Simulation summary

compound & space group & system & theory & remark & solute–vacancy binding energy (positive = attractive) [eV] \\
\hline
TiSi & Pnma & Pd migration by the vacancy mechanism, on Ti's site, paired with a vacancy of Ti, axes b < c < a & optB86b-vdW on r2SCAN geometries & not checked against measurements & 0.41 \\
MoP & P-6m2 & Os migration by the vacancy mechanism, on Mo's site, paired with a vacancy of Mo & r²SCAN & not checked against measurements; a structure wasn't relaxed in its final electronic state & 0.23 \\
RhAl & #221 & K diffusing by the vacancy mechanism, occupying the Al lattice site, associated with a missing Al atom & optB86b-vdW on r2SCAN geometries & not checked against measurements & -0.07 \\
RuAl & #221 & Ga diffusing by the vacancy mechanism, occupying the Al lattice site, associated with a missing Al atom & PBEsol on r2SCAN geometries & not checked against measurements; a structure wasn't relaxed in its final electronic state; the vacancy wasn't relaxed in its final electronic state; in the lowest pair an atom of Ru has filled the Al vacancy and left its own site empty & 0.13 \\
Mo$_3$Si & #223 & Mn diffusing by the vacancy mechanism, occupying the Mo lattice site, associated with a missing Mo atom & RPBE on r2SCAN geometries & not checked against measurements & 0.00 \\
ZrN & Fm-3m & Fe migration by the vacancy mechanism, on N's site, paired with a vacancy of N & PBEsol on r2SCAN geometries & not checked against measurements & 0.01 \\
ZrSi2 & Cmcm & Cr migration by the vacancy mechanism, on Zr's site, paired with a vacancy of Zr, axes c < a < b & optB86b-vdW on r2SCAN geometries & not checked against measurements; may not be converged with the cell's size & 0.19 \\
Nb$_4$N$_3$ & #139 & Sc diffusing by the vacancy mechanism, occupying the Nb lattice site, associated with a missing Nb atom & RPBE on r2SCAN geometries & not checked against measurements & 0.07 \\
Ta$_2$C & #164 & In diffusing by the vacancy mechanism, occupying the Ta lattice site, associated with a missing Ta atom & PBEsol on r2SCAN geometries & not checked against measurements & 1.05 \\
RuTi & #221 & Si diffusing by the vacancy mechanism, occupying the Ru lattice site, associated with a missing Ru atom & PBEsol on r2SCAN geometries & not checked against measurements; a structure wasn't relaxed in its final electronic state & 0.20 \\
TiSi$_2$ & #63 & La diffusing by the vacancy mechanism, on the Si site, paired with a V_Si, axes a < c < b & optB86b-vdW on r2SCAN geometries & not checked against measurements & 2.49 \\
TaN & #187 & Be diffusing by the vacancy mechanism, occupying the Ta lattice site, associated with a missing Ta atom & RPBE on r2SCAN geometries & not checked against measurements; a structure wasn't relaxed in its final electronic state & 1.27 \\